{"formula": "LuInGaAlO6", "sg": "Cm, monoclinic", "case": "+2.4% axial strain in the [010] direction", "xc": "PET-OMAD-S (machine-learned potential)", "energy relative to the unstrained cell [meV/atom]": 2.818, "uniaxial stress, positive in tension [GPa]": 3.244}
{"formula": "ordered MoSe1.5Te0.5", "sg": "P3m1, trigonal", "case": "+0.5% axial strain in the [11-20] direction", "xc": "SevenNet-0+D3(BJ) (machine-learned potential)", "energy relative to the unstrained cell [meV/atom]": 0.143, "uniaxial stress, positive in tension [GPa]": 0.430}
{"formula": "HfW2MoN4", "sg": "P-3m1, trigonal", "case": "biaxially strained by +1.2% in the (11-20) plane", "xc": "PET-MAD-S 1.6 (machine-learned potential)", "energy relative to the unstrained cell [meV/atom]": 5.265, "mean in-plane stress, positive in tension [GPa]": 6.923}
{"formula": "ordered In0.75Ga0.25Te", "sg": "I422, tetragonal", "case": "under biaxial strain of +3% in the (110) plane, other dimensions fixed", "xc": "DFT-r2SCAN", "energy relative to the unstrained cell [meV/atom]": 10.24, "mean in-plane stress, positive in tension [GPa]": 1.630}
{"formula": "rutile (TiO2)", "case": "biaxially strained by -1% in the (001) plane", "xc": "GFN1-xTB (tight binding)", "energy relative to the unstrained cell [meV/atom]": 1.445, "mean in-plane stress, positive in tension [GPa]": -2.545}
{"formula": "CsPbCl2Br", "sg": "P4/mmm", "case": "+2.4% biaxial strain in the (100) plane", "xc": "PET-OMAD-S+D3(BJ) (machine-learned potential)", "energy relative to the unstrained cell [meV/atom]": 7.750, "mean in-plane stress, positive in tension [GPa]": 1.345}
{"formula": "Ba2InNbO6", "sg": "P4/mmm, tetragonal", "case": "biaxially strained by +3% in the (001) plane", "xc": "DFT-PBEsol", "energy relative to the unstrained cell [meV/atom]": 23.94, "mean in-plane stress, positive in tension [GPa]": 8.487}
{"formula": "MgZnO2", "sg": "P3m1", "case": "-2% biaxial strain in the (10-10) plane", "xc": "PBE+D3", "energy relative to the unstrained cell [meV/atom]": 4.446, "mean in-plane stress, positive in tension [GPa]": -2.726}
{"formula": "wurtzite InP", "case": "[11-20]–[1-100] shear strain: +2.25%", "xc": "GFN1-xTB (tight binding)", "energy relative to the unstrained cell [meV/atom]": 1.092, "shear stress [GPa]": 0.585}
{"formula": "ordered Zr0.25Ti0.75Si2", "sg": "Amm2, orthorhombic", "case": "+1.5% axial strain in the [100] direction", "xc": "DFT-r2SCAN", "energy relative to the unstrained cell [meV/atom]": 2.838, "uniaxial stress, positive in tension [GPa]": 3.984}
{"formula": "WN", "sg": "P63/mmc, hexagonal", "case": "[1-100] axis strained by +2.25%, remaining dimensions unchanged", "xc": "SevenNet-0 (machine-learned potential)", "energy relative to the unstrained cell [meV/atom]": 8.733, "uniaxial stress, positive in tension [GPa]": 11.74}
{"formula": "WMo2", "sg": "P-3m1, trigonal", "case": "biaxially strained by -1% in the (0001) plane", "xc": "PET-MAD-S 1.6 (machine-learned potential)", "energy relative to the unstrained cell [meV/atom]": 3.695, "mean in-plane stress, positive in tension [GPa]": -3.725}
{"formula": "NaLaZn2Cd2P4", "sg": "Pm, monoclinic", "case": "+1% axial strain in the [010] direction", "xc": "DFT-PBEsol", "energy relative to the unstrained cell [meV/atom]": 0.632, "uniaxial stress, positive in tension [GPa]": 1.082}
{"formula": "zinc blende Si0.5Ge0.5", "case": "[110]–[001] shear strain: +1.8%", "xc": "GFN1-xTB (tight binding)", "energy relative to the unstrained cell [meV/atom]": 1.200, "shear stress [GPa]": 0.876}
{"formula": "B1 LaN", "case": "+2.4% axial strain in the [001] direction", "xc": "DFT-PBEsol", "energy relative to the unstrained cell [meV/atom]": 5.017, "uniaxial stress, positive in tension [GPa]": 3.894}
{"formula": "ZrSi5N8", "sg": "I-4", "case": "+1.6% uniaxial strain along [100]", "xc": "PET-OMAD-S (machine-learned potential)", "energy relative to the unstrained cell [meV/atom]": -0.643, "uniaxial stress, positive in tension [GPa]": -0.740}
{"formula": "Ba2LaNbO6", "sg": "C2/m, monoclinic", "case": "biaxially strained by -2.4% in the (001) plane", "xc": "PET-OMAD-S (machine-learned potential)", "energy relative to the unstrained cell [meV/atom]": 7.554, "mean in-plane stress, positive in tension [GPa]": -3.356}
{"formula": "ZrHfO4", "sg": "P-4m2", "case": "+1.2% uniaxial strain along [110]", "xc": "DFT-PBE", "energy relative to the unstrained cell [meV/atom]": 1.926, "uniaxial stress, positive in tension [GPa]": 4.814}
{"formula": "Al2NP", "sg": "R3m, rhombohedral", "case": "biaxially strained by -1% in the (0001) plane", "xc": "PBE+D3(BJ)", "energy relative to the unstrained cell [meV/atom]": 1.959, "mean in-plane stress, positive in tension [GPa]": -1.783}
{"formula": "BaSrTi2O6", "sg": "P4/mmm, tetragonal", "case": "under biaxial strain of +1.5% in the (100) plane, other dimensions fixed", "xc": "rigid-ion Morse (force field)", "energy relative to the unstrained cell [meV/atom]": 6.052, "mean in-plane stress, positive in tension [GPa]": 4.986}
{"formula": "TiSiO4", "sg": "Cmmm, orthorhombic", "case": "biaxially strained by -1.5% in the (001) plane", "xc": "rigid-ion Morse (force field)", "energy relative to the unstrained cell [meV/atom]": 6.187, "mean in-plane stress, positive in tension [GPa]": -7.265}
{"formula": "Ti4MoC5", "sg": "R-3m, rhombohedral", "case": "+1.5% axial strain in the [0001] direction", "xc": "GFN1-xTB (tight binding)", "energy relative to the unstrained cell [meV/atom]": 1.991, "uniaxial stress, positive in tension [GPa]": 4.175}
{"formula": "PtSe2", "case": "sheet, +1% biaxial strain in its plane", "xc": "DFT-PBE", "energy relative to the unstrained cell [meV/atom]": 2.230, "mean in-plane stress, positive in tension [N/m]": 0.890}
{"formula": "alpha-Bi", "case": "[0001]–[11-20] shear strain: +3%", "xc": "PET-OMat-S (machine-learned potential)", "energy relative to the unstrained cell [meV/atom]": 0.847, "shear stress [GPa]": 0.223}